Computed values

rev-vdW-DF2 predicts that Ru(PhEt)(chd) adsorbed on Ru(10-15) precovered with 1.2 PhEt per nm² (1.69 nm² cell, PhEt: ethylbenzene, chd: 1,3-cyclohexadiene) (remark: this method missed its lab check on clean surfaces; an adsorbate's ring lies on the surface, and has nearly left its metal; a bond is so stretched that an adsorbate may be little more than its pieces; an adsorbed state may be short-lived) has a change in adsorbate binding energy from the clean surface (positive = weakened, negative = strengthened) of 0.22 eV.
RPBE//rev-vdW-DF2 gives SiH₃SiH₂ adsorbed on CsCl-type RuSi(110), Ru/Si termination, O precoverage 12.3 nm⁻² (surface cell area 0.97 nm²) (remark: the same calculation in rev-vdW-DF2 missed its lab check on clean surfaces; the surface itself rearranges; the layer rearranges into a lower form than its reference; a bond is so stretched that an adsorbate may be little more than its pieces; an adsorbed state may be short-lived; the search may have missed a lower arrangement of the layer; may include a further rebuilding of the surface; the clean surface was searched harder than the layer) a change in adsorbate binding energy from the clean surface (positive = weakened, negative = strengthened) of 2.26 eV.
rev-vdW-DF2 predicts that CH₃-precovered Mo(110) (7.1 CH₃ per nm²) with adsorbed MoOF₄ (surface cell area 1.12 nm²) (remark: this method missed its lab check on clean surfaces; the layer rearranges into a higher form than its reference, and a lower one may exist; it may split as it lands) has a change in adsorbate binding energy from the clean surface (positive = weakened, negative = strengthened) of 1.79 eV.
rev-vdW-DF2 predicts that NH-precovered Rh(111) (5.7 NH per nm²) with adsorbed RhH(PF₃)₄ (surface cell area 1.57 nm²) (remark: this method missed its lab check on clean surfaces; an adsorbed state may be short-lived; it binds differently on the clean surface) has a change in adsorbate binding energy from the clean surface (positive = weakened, negative = strengthened) of 0.17 eV.
RPBE//rev-vdW-DF2 gives Co(acac)3 adsorbed on Si-terminated CoSi2(111) precovered with 4.0 CH3 per nm² (1.49 nm² cell, acac: acetylacetonate) (remark: the same calculation in rev-vdW-DF2 missed its lab check on clean surfaces; it binds differently on the clean surface) a change in adsorbate binding energy from the clean surface (positive = weakened, negative = strengthened) of -1.11 eV.
rev-vdW-DF2 predicts that N(CH3)2 adsorbed on Si-terminated tetragonal MoSi2(112) precovered with 1.2 N(CH3)2 per nm² (1.65 nm² cell) (remark: this method missed its lab check on clean surfaces; the clean surface's cell may differ in width) has a change in adsorbate binding energy from the clean surface (positive = weakened, negative = strengthened) of 0.03 eV.
optB88-vdW//rev-vdW-DF2 gives atomic H adsorbed on Ni/Si-terminated NiSi(111) precovered with 1.9 Me-amd per nm² (1.54 nm² cell, Me-amd: N,N'-dimethylacetamidinate) (remark: the same calculation in rev-vdW-DF2 missed its lab check on clean surfaces; the search may have missed a lower arrangement of the layer; the clean surface's cell may differ in width) a change in adsorbate binding energy from the clean surface (positive = weakened, negative = strengthened) of 0.06 eV.
RPBE//rev-vdW-DF2 gives Ir(C5H7O2)3 adsorbed on B-modified Ir(111) (23.6 B adatoms per nm²) (1.61 nm² cell, acac: acetylacetonate) (remark: the same calculation in rev-vdW-DF2 missed its lab check on clean surfaces; the search may have missed a lower arrangement of the layer; the clean surface was searched harder than the layer) a change in adsorbate binding energy from the clean surface (positive = weakened, negative = strengthened) of -1.49 eV.
r²SCAN+rVV10//rev-vdW-DF2 gives Ru(Me-amd)2(CO)2 adsorbed on Al-terminated RuAl(100) precovered with 14.9 Al per nm² (1.61 nm² cell, Me-amd: N,N'-dimethylacetamidinate) (remark: the same calculation in rev-vdW-DF2 missed its lab check on clean surfaces; the surface itself rearranges; the layer is metastable; it binds differently on the clean surface) a change in adsorbate binding energy from the clean surface (positive = weakened, negative = strengthened) of -0.28 eV.
r²SCAN+rVV10//rev-vdW-DF2 gives Al(C₂H₅)₃ on NiAl(110) with mixed Al/Ni termination and a Me-amd precoverage of 3.0 per nm² (1.64 nm² cell, Me-amd: N,N'-dimethylacetamidinate) (remark: the same calculation in rev-vdW-DF2 missed its lab check on clean surfaces; the clean surface's cell may differ in width; it binds differently on the clean surface) a change in adsorbate binding energy from the clean surface (positive = weakened, negative = strengthened) of 0.77 eV.
RPBE//rev-vdW-DF2 gives Al(CH3)2Cl adsorbed on Al-terminated Al3Ta(110) precovered with 7.2 Br per nm² (1.4 nm² cell) (remark: the same calculation in rev-vdW-DF2 missed its lab check on clean surfaces; the surface itself rearranges; the layer rearranges into a lower form than its reference; may include a further rebuilding of the surface; it binds differently on the clean surface) a change in adsorbate binding energy from the clean surface (positive = weakened, negative = strengthened) of 0.99 eV.
r²SCAN+rVV10//rev-vdW-DF2 gives SiHCl3 adsorbed on Ni-terminated δ-Ni2Si(100) (axes b < a < c) precovered with 5.7 Cl per nm² (1.05 nm² cell) (remark: the same calculation in rev-vdW-DF2 missed its lab check on clean surfaces; an adsorbed state may be short-lived; it may split as it lands) a change in adsorbate binding energy from the clean surface (positive = weakened, negative = strengthened) of 0.63 eV.
r²SCAN+rVV10//rev-vdW-DF2 gives Ti(C₆H₆)₂ on Si-terminated C54 TiSi₂(111) with preadsorbed N(CH₃)₂ (3.9 nm⁻²) (surface cell area 1.82 nm²) (remark: the same calculation in rev-vdW-DF2 missed its lab check on clean surfaces; it binds differently on the clean surface) a change in adsorbate binding energy from the clean surface (positive = weakened, negative = strengthened) of 0.57 eV.
RPBE//rev-vdW-DF2 gives SiH₂Cl₂ adsorbed on the (100) face of CoSi terminated by both cobalt and silicon and already bearing 13.7 silicon adatoms per square nanometer (surface cell area 1.17 nm²) (remark: the same calculation in rev-vdW-DF2 missed its lab check on clean surfaces; an adsorbed state may be short-lived; it may split as it lands; it binds differently on the clean surface) a change in adsorbate binding energy from the clean surface (positive = weakened, negative = strengthened) of 0.93 eV.
r²SCAN+rVV10//rev-vdW-DF2 gives Ti(N(CH3)2)2Cl2 adsorbed on Al-terminated γ-TiAl(110) precovered with 3.7 N(CH3)2 per nm² (1.37 nm² cell) (remark: the same calculation in rev-vdW-DF2 missed its lab check on clean surfaces; the slab's lower magnetic state isn't used; it binds differently on the clean surface) a change in adsorbate binding energy from the clean surface (positive = weakened, negative = strengthened) of 1.87 eV.
RPBE//rev-vdW-DF2 gives SiH₂I₂ on PtSi(011) (axes b < a < c), Si termination, precovered with 15.8 Si per nm² (surface cell area 1.58 nm²) (remark: the same calculation in rev-vdW-DF2 missed its lab check on clean surfaces; the search may have missed a lower arrangement of the layer; it binds differently on the clean surface) a change in adsorbate binding energy from the clean surface (positive = weakened, negative = strengthened) of -0.01 eV.
r²SCAN+rVV10//rev-vdW-DF2 predicts that SiCl adsorbed on Si-terminated Mo3Si(110) precovered with 14.8 Si per nm² (1.35 nm² cell) (remark: the same calculation in rev-vdW-DF2 missed its lab check on clean surfaces; the layer has a lower arrangement that the search missed; the clean surface was searched harder than the layer) has a change in adsorbate binding energy from the clean surface (positive = weakened, negative = strengthened) of 0.51 eV.